Simulation summary

crystal & symmetry & case & functional & remark & result \\
\hline
CaLa$_2$Pd & Pnma & (100) face, 11.1 Å film & vdW-DF3-opt1 & - & D(E) averaged from about 0.2 eV below to about 0.2 eV above E$_F$ 1.326 states/eV per atom \\
AgPd$_5$InSb & I4mm & - & r2SCAN+SOC & doubtful: it includes the strain energy of another functional's geometry & ΔH$_f$ -0.31 eV/atom \\
TiWCu & P4/nmm & (100) face, 7.8 Å film & DFT-r2SCAN & - & WF 3.85 eV \\
LaYPd$_2$In$_4$ & Amm2 & (010) face, 6.8 Å film & DFT-PBEsol & - & calculated band gap E$_g$ 0.00 eV \\
Pd$_6$InSb & I4/mmm & - & PET-OMAD-S (machine-learned potential) & - & highest Gamma-point phonon wavenumber of the calculated cell 189.6 cm⁻¹ \\
La$_3$GdCd$_{12}$ & P$\bar{6}$m2 & - & MACE-MPA-0 (machine-learned potential) & - & atomic volume 26.5 Å³/atom \\
InGaSe3 & Cmc21 & sheet, 2 layers & N12 & - & ionisation energy 5.85 eV \\
Pb$_2$SO$_4$F$_2$ & C2/c & - & DFT-HSE06 & - & calculated band gap E$_g$ 5.07 eV \\
BaSr$_2$Mg & C2/m & Mn$_{\mathrm{Mg}}$ center, 1 in 8 & DFT-PBEsol & - & a-axis lattice constant 8.356 Å; unit-cell parameter b 8.361 Å; c-axis lattice parameter 11.13 Å; average of the 8 shortest interatomic distances from the doping site 3.514 Å; ΔV/V (per-atom volumes) -1.298 % \\
beta-WP$_2$ & - & C$_{\mathrm{P}}$ center (5-fold site), 4.17% C & DFT-r2SCAN & - & D(E) averaged from about 0.4 eV below to about 0.4 eV above E$_F$ 0.185 states/eV per atom \\
GaAl2As3 & Cmc21 & (010) surface, 10.4 Å film & HSEsol & - & calculated band gap E$_g$ 1.95 eV \\
IrPTe & Pmn2$_1$ & (010) face, 9.8 Å film & r2SCAN+rVV10 & doubtful: it includes the strain energy of another functional's geometry & surface formation energy 1.56 J/m2 \\
LaIrSbO & P4/nmm & (100) surface, 12.6 Å film & HSEsol+SOC & doubtful & WF 3.60 eV \\
Fe$_5$Co & P$\bar{1}$ & - & HISS & - & D(E) averaged from about 0.4 eV below to about 0.4 eV above E$_F$ 0.332 states/eV per atom; spin polarization P close to the Fermi level -44.51 %; max. atomic spin moment m$_s$ 3.088 μB \\
Ti$_4$ZnN$_3$ & P6$_3$/mmc & Bi$_{\mathrm{Ti}}$ center (6-fold site), 12.5% Bi & DFT-HSE06 & - & D(E) averaged from about 0.4 eV below to about 0.4 eV above E$_F$ 0.312 states/eV per atom \\
ZrGa$_2$Al & I$\bar{4}$m2 & - & DFT-PBEsol & - & atomic volume 17.0 Å³/atom \\